{"compound": "an isolated pair of neutral P and La atoms", "system": "lowest electronic state found", "method": "scalar-relativistic r²SCAN", "energy of the next electron configuration found above the lowest (1.3 Å apart) [eV]": 0.16, "energy of the next electron configuration found above the lowest (1.4 Å apart) [eV]": 0.07, "energy of the next electron configuration found above the lowest (1.5 Å apart) [eV]": 0.12, "energy of the next electron configuration found above the lowest (1.6 Å apart) [eV]": 0.18, "energy of the next electron configuration found above the lowest (1.8 Å apart) [eV]": 0.40, "energy of the next electron configuration found above the lowest (2 Å apart) [eV]": 0.68}